Calculated properties

* Cu2Ru3O8 [C2/m], (100) surface, 4.7 Å film: DFT (r2SCAN) (remark: doubtful) mean nearest-neighbour distance 1.900 angstrom, separation of the film's two opposite outermost atomic planes 3.134 angstrom, shortest interatomic distance d_min 1.848 angstrom
* (010)-oriented Ag1 Ga1 S3 Zn1 surface [Cm, monoclinic], 7.6 Å thick: hybrid DFT (HSE06) mean nearest-neighbour distance 2.293 angstrom, separation of the film's two opposite outermost atomic planes 6.438 angstrom, shortest interatomic distance d_min 2.191 angstrom
* (010)-oriented B2 Gd1 Ru2 surface [Fddd, orthorhombic], 6.7 Å thick: DFT-PBEsol mean nearest-neighbour distance 2.154 angstrom, separation of the film's two opposite outermost atomic planes 5.145 angstrom, shortest interatomic distance d_min 1.992 angstrom
* Ca3PdNi [P21/m], (010) surface, 8.3 Å film: DFT (r2SCAN) mean nearest-neighbour distance 2.740 angstrom, separation of the film's two opposite outermost atomic planes 7.201 angstrom, shortest interatomic distance d_min 2.197 angstrom
* IrPt2, (10-10) film, about 12 Å thick ({211} on the underlying cubic axes), with Pd for the outermost Pt: DFT-PBEsol mean nearest-neighbour distance 2.667 angstrom, vertical height h between the lowest and highest atoms 10.99 angstrom, nearest-neighbour distance from a substitution site to the rest of the slab 2.667 angstrom
* (110)-oriented ordered Sr2.5Ca0.5Zn2 surface [P4/mmm, tetragonal], 5.4 Å thick: DFT (r2SCAN) mean nearest-neighbour distance 3.205 angstrom, separation of the film's two opposite outermost atomic planes 3.061 angstrom, shortest interatomic distance d_min 3.137 angstrom
* WReS3Se [Cm], sheet, 1 layer: r2SCAN+D3(BJ) mean nearest-neighbour distance 2.404 angstrom, vertical height h between the lowest and highest atoms 3.381 angstrom, unit cell dimension a 3.181 angstrom, b 5.542 angstrom
* (0001)-oriented Au2 Cu1 Zn4 surface [R-3m, rhombohedral], 13.6 Å thick: DFT (r2SCAN) mean nearest-neighbour distance 2.543 angstrom, separation of the film's two opposite outermost atomic planes 11.53 angstrom, shortest interatomic distance d_min 2.499 angstrom
* RhCu4Zn5 [P4/mmm], (101) surface, 8.7 Å film: DFT (r2SCAN) mean nearest-neighbour distance 2.485 angstrom, separation of the film's two opposite outermost atomic planes 8.042 angstrom, shortest interatomic distance d_min 2.412 angstrom
* (11-20)-oriented La1 N1 O2 Sc2 surface [P-3m1, trigonal], 4.8 Å thick: DFT (r2SCAN) mean nearest-neighbour distance 2.110 angstrom, separation of the film's two opposite outermost atomic planes 5.095 angstrom, shortest interatomic distance d_min 2.008 angstrom
* (100)-oriented Fe4 Pd4 Rh1 surface [I4/mmm, tetragonal], 7.9 Å thick: DFT (r2SCAN) mean nearest-neighbour distance 2.530 angstrom, separation of the film's two opposite outermost atomic planes 6.696 angstrom, shortest interatomic distance d_min 2.426 angstrom
* ZrNbCAs [P-3m1], (11-20) surface, 6.7 Å film: DFT (r2SCAN) mean nearest-neighbour distance 2.290 angstrom, separation of the film's two opposite outermost atomic planes 5.671 angstrom, shortest interatomic distance d_min 2.127 angstrom
* (100)-oriented Mo1 O6 V2 surface [P4_2/mnm, tetragonal], 9.3 Å thick: DFT (r2SCAN) mean nearest-neighbour distance 1.852 angstrom, separation of the film's two opposite outermost atomic planes 9.137 angstrom, shortest interatomic distance d_min 1.784 angstrom
* (110)-oriented Ga1 Pt4 Sc5 surface [P4/mmm, tetragonal], 7.0 Å thick: DFT (r2SCAN) mean nearest-neighbour distance 2.755 angstrom, separation of the film's two opposite outermost atomic planes 5.021 angstrom, shortest interatomic distance d_min 2.639 angstrom
* Hg3S2Te [Cc], (010) surface, 19.4 Å film: DFT (r2SCAN) mean nearest-neighbour distance 2.587 angstrom, separation of the film's two opposite outermost atomic planes 18.01 angstrom, shortest interatomic distance d_min 2.495 angstrom
* (110)-oriented Pt3 Sb2 surface [Ibam, orthorhombic], 11.1 Å thick: DFT (r2SCAN) mean nearest-neighbour distance 2.595 angstrom, separation of the film's two opposite outermost atomic planes 10.13 angstrom, shortest interatomic distance d_min 2.541 angstrom
* (10-11)-oriented Co3 Rh2 surface [R-3m, rhombohedral], 4.5 Å thick: DFT (r2SCAN) mean nearest-neighbour distance 2.415 angstrom, separation of the film's two opposite outermost atomic planes 3.745 angstrom, shortest interatomic distance d_min 2.371 angstrom
* (110)-oriented Au2 Bi2 Ge1 surface [P-1, triclinic], 7.7 Å thick: DFT-PBEsol mean nearest-neighbour distance 2.716 angstrom, separation of the film's two opposite outermost atomic planes 6.498 angstrom, shortest interatomic distance d_min 2.568 angstrom
* (110)-oriented Co1 Fe1 Mn1 Pd1 surface [P4mm, tetragonal], 3.8 Å thick: DFT-PBEsol mean nearest-neighbour distance 2.396 angstrom, separation of the film's two opposite outermost atomic planes 2.006 angstrom, shortest interatomic distance d_min 2.237 angstrom
* (0001)-oriented hexagonal gadolinia surface, 5.8 Å thick: DFT-PBEsol mean nearest-neighbour distance 2.303 angstrom, separation of the film's two opposite outermost atomic planes 4.172 angstrom, shortest interatomic distance d_min 2.232 angstrom
* Co4 Ge6 Sr1, (001) slab, ~8 Å thick, indexed on the ordered crystal's axes, outermost Ge replaced by Si: DFT-PBEsol mean nearest-neighbour distance 2.348 angstrom, vertical height h between the lowest and highest atoms 7.668 angstrom, nearest-neighbour distance from a substitution site to the rest of the slab 2.280 angstrom
* Ti6RuFe, (100) film, about 11 Å thick ({110} on the underlying tetragonal axes), with Co for the outermost Fe: DFT-PBEsol mean nearest-neighbour distance 2.558 angstrom, vertical height h between the lowest and highest atoms 8.427 angstrom, nearest-neighbour distance from a substitution site to the rest of the slab 2.436 angstrom
* (11-20)-oriented Al1 Cu6 Y2 surface [P-3m1, trigonal], 10.7 Å thick: DFT (r2SCAN) mean nearest-neighbour distance 2.530 angstrom, separation of the film's two opposite outermost atomic planes 10.21 angstrom, shortest interatomic distance d_min 2.375 angstrom
* (111)-oriented Rh1 Sr2 surface [Fm-3m, cubic], 8.3 Å thick: DFT (r2SCAN) mean nearest-neighbour distance 3.159 angstrom, separation of the film's two opposite outermost atomic planes 6.596 angstrom, shortest interatomic distance d_min 3.136 angstrom